Calculated properties

Crystal & Case & Method & Remark & Result \\
\hline
SiO2 in a low-density amorphous state & reaction Si-O + HCl → Si-Cl + H-O of one molecule with one Si-O bond, at one 1.64 Å bond picked for a low product, with the attacked Si bonded to 4 O, and the leaving O to 2 Si at an angle of 134° to the bond & rev-vdW-DF2 on r2SCAN+rVV10 geometries & the same calculation in r2SCAN+rVV10 missed its lab check on reaction energies; the glass is a bond-switching model & reaction energy (from the free gas and the empty glass, negative if favourable) -0.08 eV \\
amorphous GaZnO_x (Ga/Zn = 2/1) & Ga atom (bonded to 5 O at 1.87 to 2.16 Å), defect-free, quenched sample 8 & r2SCAN & such values missed their lab check; a learned potential made the glass & quadrupole coupling C_Q of ⁷¹Ga -3.2 MHz; field-gradient asymmetry η 0.30 \\
amorphous-phase InGaZnO4 & reaction Ga-O + NH3 → Ga-NH2 + H-O of one molecule with one Ga-O bond, at one 1.85 Å bond picked for a low product, with the attacked Ga bonded to 5 O, and the leaving O to 1 Ga and 2 In at angles of 97° and 150° to the bond & r2SCAN+rVV10 & barely checked against measurements; a learned potential made the glass; other bonds change too; probably about 0.2 eV too low, to judge by coupled cluster on molecules; the search is unsure in glasses with a metal; includes the molecule's move from another atom, where it may react more easily; the attacked bond doesn't fully break & activation barrier (from the molecule's lowest state beside the bond) 1.50 eV \\
Mo(110)/m-HfO2(010)/Mo(110) MIM structure with 5.6 added oxygen atoms per nm² & O atom (bonded to 3 Hf at 2.09 to 2.16 Å and 1 Ti at 2.32 Å; bonded to the added Ti; 4.3 Å into the monoclinic HfO2(010) from the electrode's outer plane) at Ti on Hf's site (3.2 Å into the monoclinic HfO2(010) from the electrode's outer plane) in a stack & LAK ΔSCF on r2SCAN geometries & atoms' shifts narrowly missed their lab check; one small model of the interface; the oxide's binding energies are probably too high & core-level O 1s binding energy (from the Fermi level, calibrated to one measured line) 530.81 eV \\